DFT results

Q: What does r²SCAN give for S on Si's site next to Te on Si's site in diamond cubic Si (Fd-3m) (in its lowest form at each charge)?
A: The lowest principal value of the elastic dipole tensor for q = +2, EF = E_VBM (positive = expansive) is 3.5 eV, the median eigenvalue of Pij for q = +2 and EF = Ev (positive = lattice expansion) is 3.5 eV and the maximum eigenvalue of the elastic dipole tensor Pij for q = +2 and EF = E_VBM (positive = expansive) is 17.9 eV.

Q: What does r²SCAN give for the Sc-F pair (Sc_Si–F_i) in 4H-SiC (P63mc, no. 186) (most favourable atomic arrangement for each defect charge) (remark: not checked against measurements)?
A: The lowest principal value of the elastic dipole tensor for q = +1, EF = E_VBM (positive = expansive) is 23.8 eV, the median eigenvalue of Pij for q = +1 and EF = Ev (positive = lattice expansion) is 25.0 eV and the maximum eigenvalue of the elastic dipole tensor Pij for q = +1 and EF = E_VBM (positive = expansive) is 31.4 eV.

Q: What does HSE06 give for the C-Si pair (C_B–Si_B) in BN (F-43m, no. 216) (most favourable atomic arrangement for each defect charge) (remark: the pair may not be bound; not checked against measurements)?
A: The lowest principal value of the elastic dipole tensor for q = +2, EF = E_VBM (positive = expansive) is 14.0 eV, the median eigenvalue of Pij for q = +2 and EF = Ev (positive = lattice expansion) is 15.0 eV and the maximum eigenvalue of the elastic dipole tensor Pij for q = +2 and EF = E_VBM (positive = expansive) is 15.8 eV.

Task: estimate the HSE06 result for the F-In pair (F_O–In_Hf) in monoclinic HfO2 (P21/c, no. 14) (most favourable atomic arrangement for each defect charge) (remark: not checked against measurements).
Answer: lowest principal value of the force dipole tensor at defect charge q = 0 (positive when it dilates the crystal) 1.8 eV, P2 (q = 0), elastic dipole tensor eigenvalue with P1 ≤ P2 ≤ P3 (positive for expansion) 4.0 eV and P1 in the 0 charge state (elastic dipole principal values ordered P1 ≥ P2 ≥ P3, positive for dilatation of the crystal) 6.4 eV

Q: What does r²SCAN give for the Cl-Cl pair (Cl_O–Cl_O) in sapphire (Al2O3) (most favourable atomic arrangement for each defect charge) (remark: not checked against measurements)?
A: The lowest principal value of the elastic dipole tensor for q = +2, EF = E_VBM (positive = expansive) is 28.3 eV, the median eigenvalue of Pij for q = +2 and EF = Ev (positive = lattice expansion) is 34.1 eV and the maximum eigenvalue of the elastic dipole tensor Pij for q = +2 and EF = E_VBM (positive = expansive) is 57.9 eV.